Calculated properties

Formula & System & Theory & Remark & Stable charge across the gap of monolayer WS2 [e] \\
\hline
H_i near the a-HfO$_{2}$/1L-WS$_{2}$ interface & 4.3 Å into the amorphous HfO2 from interface 1, bonded to 1 Hf + 1 O at charge +1, bonded to 2 Hf at charge -1 & HISS & one site in one model; shallow levels aren't counted & 1 \\